Co(C<sub>2</sub>H<sub>5</sub>)Cl* dissociation into CoCl* and C<sub>2</sub>H<sub>5</sub>* on the Al/Co-terminated CoAl(110) surface by rev-vdW-DF2 (remark: this method puts whole depositions too far uphill; the program warned about an electronic state) → reaction energy (each species adsorbed separately) -0.32 eV
Cl on O's site in amorphous In-Ga-Zn oxide (In:Ga:Zn = 4:1:1), at an O site originally bonded to Zn at 2.02 Å, In at 2.16 Å, In at 2.16 Å, In at 2.39 Å by DD-PBE0 (remark: a learned potential made the glass; not checked against measurements; one site in one model) → transition level below conduction band (+1/-1) -0.64 eV
aqueous-phase complex formation equilibrium [Al(H<sub>2</sub>O)<sub>6</sub>]³⁺ + C<sub>2</sub>H<sub>4</sub>NO<sub>2</sub>⁻ ⇄ [Al(C<sub>2</sub>H<sub>5</sub>NO<sub>2</sub>)(OH)(H<sub>2</sub>O)<sub>4</sub>]²⁺ + H<sub>2</sub>O, ligand, in any protonation state: glycinate by ωB97M-V/SMD//B3LYP-D4 with 12 explicit outer waters plus a DLPNO-CCSD(T) correction found without them (remark: the same calculation in ωB97M-V/SMD missed its lab check; the method's mean absolute error on like measurements is 2.3 log units) → log10 of the binding constant at 25 °C 6.3
non-crystalline In-Zn oxide of metal composition In:Zn = 1:1, O atom (bonded to 1 In and 3 Zn; 2.89 Å from the defect) at an O vacancy (charge +2; the missing O was bonded to 1 In and 3 Zn; nearest metals Zn at 2.3 Å, Zn at 2.3 Å, Zn at 2.5 Å, In at 2.5 Å and Zn at 3.0 Å) by r²SCAN (remark: not checked against measurements; a learned potential made the glass; without the cell's charged background, about 0.2 eV higher per unit of positive charge; with the core hole its sign may differ) → initial-state O 1s binding-energy shift (relative to its element's mean in the defect-free film) 0.32 eV, initial-state O 1s binding-energy shift (relative to the same atom without the defect) 0.39 eV
a-InGaZnO<sub>4</sub> (low density, 5.24 g/cc), O atom (bonded to 1 Ga and 2 Zn; to 2 Ga and 1 Zn without the defect; 3.17 Å from the defect) at interstitial H (charge +1; as a hydroxyl; nearest metals In at 2.6 Å, Zn at 2.6 Å, Ga at 2.7 Å, In at 2.8 Å and Zn at 2.8 Å) by r²SCAN (remark: not checked against measurements; a learned potential made the glass; without the cell's charged background, about 0.2 eV higher per unit of positive charge; with the core hole its sign may differ) → initial-state O 1s binding-energy shift (relative to its element's mean in the defect-free film) -0.34 eV, initial-state O 1s binding-energy shift (relative to the same atom without the defect) -0.62 eV
Cl substituting for Si at the coincidence interface of Pnma NiSi(010) with two sheets of graphene, one solute atom per 1.13 nm², matched at 4:21 surface cells, rotated by 12.6°, graphene strained by 2.4% and 1% by r²SCAN+rVV10 (remark: not checked against measurements; an idealized interface, with no sites tried inside the graphene; the solute relaxes over 1 Å off that site) → segregation energy from a substitutional site in bulk NiSi (negative if bound) (most stable site) -3.60 eV
L12 Mg<sub>3</sub>In, (111) single crystal, in-plane transport perpendicular to [10-1], fully diffuse surface scattering (p = 0) by r²SCAN + a Boltzmann size-effect model (remark: not checked against measurements; its bulk resistivity comes from a calculation that missed its lab check) → thin-film resistivity at 295 K (5 nm thick) 14.1 μΩ cm, thin-film resistivity at 295 K (10 nm thick) 10.4 μΩ cm, thin-film resistivity at 295 K (20 nm thick) 8.33 μΩ cm
the gas-phase reaction HfI4 + cyclo[OSiH2OSiH2] → Hf(OSiH2OSiH2I)I3, second reactant: a molecular model of a siloxane ring of two Si; surface modeled: silica by ωB97M-V//ωB97X-D3(BJ) → Eckart tunneling factor at the highest transition state (100 °C) 1, Eckart tunneling factor at the highest transition state (200 °C) 1, Eckart tunneling factor at the highest transition state (300 °C) 1, Eckart tunneling factor at the highest transition state (400 °C) 1
a-Si<sub>3</sub>N<sub>4</sub> slab terminated by NH<sub>2</sub> (4.3 nm⁻²) and NH (4.3 nm⁻²), reaction [C5H7O2]* + Hf(OtBu)4 → OtBu* + [C5H7O2]Hf(OtBu)3 (Hf(OtBu)4 = tetrakis(tert-butoxo)hafnium) at a full inhibitor layer of acetylacetone (enol) (bound by Hacac + NH2* → C5H7O2* + NH3; 3.4 per nm²), 1.16 nm² slab cell, gas phase at 10 Pa by transition-state theory on ωB97M-V//r²SCAN+rVV10 (remark: not checked against measurements; crowded by its periodic images; from a constrained structure, not a true saddle; its edge-sharing tetrahedra may be unusually reactive; one patch of a glass that a learned potential made; the final products' energy is unknown; the slab has a lower form; with estimated vibrations) → log10 of the net rate per site in s⁻¹, ignoring competing reactions (150 °C) -76.6, log10 of the net rate per site in s⁻¹, ignoring competing reactions (250 °C) -63.3, log10 of the net rate per site in s⁻¹, ignoring competing reactions (350 °C) -54.2
cubic InAs [F-43m], As vacancy at the coherent (111) twin boundary, ortho-twin, in the +1 charge state by HSE06 on r²SCAN geometries (remark: not checked against measurements; the reference site may not be converged) → segregation energy (on the site nearest the fault plane, negative if bound, from the side of the polar fault on which the guest's energy is lower) -0.031 eV
bare Cu(111) vs. β-Si<sub>3</sub>N<sub>4</sub>(0001), σ(OH) = 6.0 nm⁻², σ(NH) = 6.0 nm⁻², initial uptake of tetrakis(tert-butoxo)hafnium with no inhibitor, precursor gas at 10 Pa by transition-state theory on r²SCAN+rVV10 (no better than guessing on published processes) (remark: this method missed its lab check on sticking probabilities; first steps on ideal surfaces, not a film's selectivity; the slab has a lower form; this approach missed its lab check on selectivity) → log10 of the uptake rate on Cu(111) over that on hydroxylated Si3N4 (150 °C) 2.1, log10 of the uptake rate on Cu(111) over that on hydroxylated Si3N4 (250 °C) 2.7
hydroxylated α-cristobalite SiO<sub>2</sub>(101) (4.9 OH/nm², single silanols), etch step (*O)3Si(NH2) + HF(g) → (*O)3SiF + NH3(g) (HF replacing NH2), 1.63 nm² surface cell by HSE06-D3(BJ)//r²SCAN+rVV10 (remark: r2SCAN+rVV10 missed its lab check on barriers) → activation barrier (from the adsorbed state) 1.04 eV, transition-state energy (relative to the separated reactants) 0.23 eV, reverse barrier (from the adsorbed products) 1.17 eV
gas-phase dissociation Ge(SMe)4⁻ → Ge(SMe)3⁻ + SMe by ωB97M-V//ωB97X-D3(BJ) (remark: not checked against measurements) → dissociation energy at 0 K 1.00 eV
pristine monoclinic HfO<sub>2</sub>(-111), Hf atom (bonded to 3 N and 5 C, and to 2 O of the surface) of intact adsorbed HfCp(NMe2)3, at a coverage of 0.76/nm² by r²SCAN ΔSCF on r²SCAN+rVV10 geometries (remark: its lab check passed, but had no case like this; its calibration, in a metal, may not carry over; less sure for a transition metal in a compound) → core-level Hf 4f7/2 binding energy (from the vacuum level of the adsorbate-free surface, calibrated to one measured line) 21.17 eV
interstitial O at the metastable form of the coincidence interface of Al-terminated θ-CuAl2(001) with Ta-terminated WC-type TaN(0001), areal solute density 1/1.08 nm⁻², commensurate 3:15 surface cells, θ = 15°, ε(TaN) = 0.1%, -3.7% by r²SCAN (remark: this method missed its lab check; an idealized interface, with no sites tried inside the TaN; the clean interface may be only metastable; the host has moments that may be an artifact; the conductor would break within itself first; the fracture surfaces are metastable) → Rice-Wang change in the work of separation per solute atom (negative if embrittling) (solute on the CuAl2 fracture surface) -0.24 eV, change in the work of separation per area (solute on the CuAl2 fracture surface) -0.04 J/m²
amorphous multicomponent oxide with In, Ga and Zn cations in a mole ratio of 5:1:6, O atom (bonded to 2 In and 1 Ga; 3.07 Å from the defect) at an O vacancy holding one H (charge -1; as H on metal; the missing O was bonded to 4 In; nearest metals In at 1.7 Å, In at 2.2 Å, In at 2.3 Å, In at 2.6 Å and In at 3.7 Å) by HSE06 on r²SCAN geometries (remark: such values missed their lab check; a learned potential made the glass; it may ionize in a larger cell; metals trap two of the electrons, and in HSE06 such forms are almost never as stable as charge +1) → quadrupole coupling C_Q of ¹⁷O 2.73 MHz
hydrogenated amorphous SiCN with 39 atomic percent hydrogen (simulated as Si<sub>36</sub>N<sub>22</sub>C<sub>28</sub>H<sub>54</sub>), one CO2 molecule, at rest in the lowest-energy site of one cell, centered 2.51 Å from the nearest atom of the pristine glass, shortest contact O–H 2.20 Å by r²SCAN+rVV10 (remark: the glass is a bond-switching model; for the intact gas, which may also react with the glass) → Bader charge of the molecule -0.04 e, longest bond length in the molecule 1.170 Å, largest displacement of an atom of the glass 0.23 Å, strain energy of the glass 0.02 eV
Y- and Ta-codoped o-HfO<sub>2</sub> (Pca2₁), Y at 12.5% and Ta at 12.5% of the cation sublattice, unstressed, one Hf<sub>24</sub>Y<sub>4</sub>Ta<sub>4</sub>O<sub>64</sub> special quasi-random structure, single-domain, long axis labelled 1, positive 3 along the polarization relative to the fluorite parent phase by r²SCAN (remark: not checked against measurements) → piezoelectric constant e33 -1.46 C/m², piezoelectric constant e31 -2.20 C/m², piezoelectric constant e32 -1.57 C/m², piezoelectric constant e15 -0.35 C/m², piezoelectric constant e24 0.68 C/m²
regular O atom near the a-SiO<sub>2</sub>/a-InGaZnO<sub>4</sub> interface, 3.3 Å into the amorphous InGaZnO4 from interface 1, total charge +1, reaction: O-H → H on another O, sought towards the channel's middle by r²SCAN + harmonic transition-state theory (remark: one path at one site in one model; the products have a lower arrangement; only H's modes are counted; no tunnelling; not checked against measurements) → kinetic isotope effect on the reverse rate, hydrogen over deuterium (at 125 °C) 3.8, kinetic isotope effect on the reverse rate, hydrogen over deuterium (at 400 °C) 2.4
a free-standing (001) film of 6 cation layers cut from polar orthorhombic (Pca21) Hf0.5Zr0.5O2, polar axis c, Hf and Zr in alternate planes, with 1 × (OH⁻ added on the positive face and H⁺ added on the negative face) per 26 Å² cell by r²SCAN+rVV10 (remark: not checked against measurements; sensitive to the arrangement of H; the k-mesh can miss a band edge) → electron affinity (from the bulk band edge, polarization's positive face) 2.26 eV, electron affinity (from the bulk band edge, polarization's negative face) 2.12 eV
gas-phase dissociative electron attachment e⁻ + IrCp(NCMe) → IrCp⁻ + MeCN, NCMe: acetonitrile by B2GP-PLYP-D3(BJ)//ωB97X-D3(BJ) (remark: not checked against measurements) → thermochemical threshold energy at 0 K 0.77 eV
cubic NiSi<sub>2</sub> [Fm-3m], suspended (110)-oriented film, 0.76 nm in thickness,, number of atomic layers N = 4 by RPBE on rescaled r²SCAN geometries → density of states at the Fermi level 0.380 states/(eV atom)
monoclinic HfO<sub>2</sub> (P21/c) alloyed with Sn at 6.25% of the metal sites, unstressed, disorder represented by a single Hf<sub>30</sub>Sn<sub>2</sub>O<sub>64</sub> quasirandom cell by LDA (remark: not checked against measurements) → mean optical permittivity 4.98
reaction MoCl<sub>5</sub>(g) + SiH<sub>4</sub>(g) → Mo(SiH<sub>3</sub>)Cl<sub>4</sub>(g) + HCl(g) by ωB97M-V//ωB97X-D3(BJ) (ωB97X-V for some structures) → Eckart tunneling factor at the highest transition state (100 °C) 1.3, Eckart tunneling factor at the highest transition state (200 °C) 1.2, Eckart tunneling factor at the highest transition state (300 °C) 1.1, Eckart tunneling factor at the highest transition state (400 °C) 1.1
TiN(100) (clean surface), reaction MoO2Cl2 → MoO2Cl* + Cl* at a full inhibitor layer of hexanethiol (bound by HexSH → C6H13S* + ½ H2; 5.6 per nm²), 1.78 nm² supercell by optB88-vdW//r²SCAN+rVV10 (remark: not checked against measurements; from a constrained structure, not a true saddle; the inhibitors move aside, over an unknown barrier; the top may be a constrained point on the way into the layer) → transition-state energy (relative to the separated reactants) 1.68 eV, shift of the transition-state energy by the inhibitor (inhibited less uninhibited surface, each at its best site) 5.17 eV
B2 RuAl [Pm-3m], cell and coordinates from the r²SCAN meta-GGA by LAK → mean Fermi velocity 7.35 ×10⁵ m/s
gaseous BCl(OtBu), name: (tert-butoxo)chloroboron by r²SCAN-D4//ωB97X-D3(BJ) (remark: not checked against measurements) → vertical ionization energy 7.95 eV, adiabatic ionization energy 6.20 eV, vertical electron affinity 0.10 eV, adiabatic electron affinity (the anion is in loosely held pieces) 0.93 eV, anion vertical detachment energy (the anion is in loosely held pieces) 3.99 eV
fluorinated α-Al2O3(0001), with 10.2 F per nm², reaction Al(NMe2)3* → Al vacancy + Al(NMe2)3(g) at a top Al atom (originally bonded to 3 F and 3 O), in a rebuilt form of the surface, 1.37 nm² cell by ωB97M-V//r²SCAN+rVV10 (remark: not checked against measurements; a state may be metastable; the starting site has a lower form; the surface has many rebuilt forms, and lower ones may exist) → desorption energy of the etch product 6.01 eV
ZrF<sub>3</sub>(PH<sub>3</sub>)⁺ + F + 2e⁻ channel in electron ionization of gaseous ZrF<sub>4</sub>(PH<sub>3</sub>) by r²SCAN-D4//ωB97X-D3(BJ) (remark: not checked against measurements) → thermochemical threshold energy at 0 K 12.88 eV
aqueous conversion of [MoOCl(OH)2(H2O)2] (distorted octahedral, doublet) to [MoOCl(OH)2(H2O)] (square pyramidal, doublet), reaction balanced with liquid water by LC-ωPBE-D3(BJ)/SMD//B3LYP-D4 with no outer waters (remark: not checked against measurements) → standard Gibbs energy change at 25 °C 1.5 kJ/mol
amorphous multicomponent oxide with In, Ga and Zn cations in a mole ratio of 4:2:3, O atom (bonded to 2 In and 2 Zn; 3.23 Å from the defect) at interstitial H (charge +1; as a hydroxyl; nearest metals In at 2.6 Å, In at 2.7 Å, Zn at 2.9 Å, In at 3.2 Å and In at 3.3 Å) by r²SCAN (remark: such values missed their lab check; a learned potential made the glass) → quadrupole coupling C_Q of ¹⁷O -2.17 MHz, field-gradient asymmetry η 0.32
gaseous GeI⁻, triplet, anion of: iodogermylidyne radical by r²SCAN-D4//ωB97X-D3(BJ) (remark: the singlet is spin-contaminated, so the true gap is probably about twice this) → electronic energy of the singlet relative to the triplet 0.21 eV